| Formula | Symmetry | Method | Volume by a learned potential, on a structure that it relaxed and DFT didn't [Å³ per atom] | Formation energy by a learned potential, on a structure that it relaxed and DFT didn't [eV per atom] | Energy above rivals by a learned potential, on a structure that it relaxed and DFT didn't [meV per atom] |
|---|---|---|---|---|---|
| W2CuN3 | P-6m2 | a learned potential, on a structure that the potential relaxed and DFT didn't | 10.70 | -0.283 | 30 |
| TcWSi4 | Cmmm | a learned potential, on a structure that the potential relaxed and DFT didn't | 13.12 | -0.333 | 71 |
| TlSeIO7 | P-1 | a learned potential, on a structure that the potential relaxed and DFT didn't | 15.04 | -0.598 | 14 |
| Y4N2Te3 | C2/m | a learned potential, on a structure that the potential relaxed and DFT didn't | 24.39 | -1.736 | 52 |